thermal ALD of Ru on Ru(10-11) from RuCp2, then O2, then H2 (doses: 10 Pa for 2 s then 100 Pa for 10 s then 100 Pa for 10 s, with 5 s purges) was studied in a mean-field microkinetic model on RPBE//rev-vdW-DF2 (worse than guessing on published processes) (remark: this model missed its lab check; the model has no sink for the precursor's carbon, so any that stays limits growth; no growth of Ru; that may be false, as this functional puts deposition too far uphill), where its net GPC (Ru, 100 °C) equals 0.00 atoms/nm² and its net GPC (Ru, 200 °C) equals 0.00 atoms/nm².

Within a mean-field microkinetic model on rev-vdW-DF2 (worse than guessing on published processes), thermal ALD of RuSi on Ru/Si-terminated CsCl-type RuSi(110) from Ru(Me-amd)2(CO)2, then SiH4 (doses: 10 Pa for 2 s then 100 Pa for 10 s, with 5 s purges, Me-amd: N,N'-dimethylacetamidinate) (remark: this model missed its lab check; growth from the precursor alone may be false; the model has no sink for the precursor's carbon, so any that stays limits growth; saturation is unsure, as dense layers rebuild the surface; no growth of RuSi, with solid Si3N4 favoured; that may be false, as this functional puts deposition too far uphill; not yet steady) is found to have a net GPC (Ru, 300 °C) of 0.019 atoms/nm² and a net GPC (Si, 300 °C) of 0.028 atoms/nm².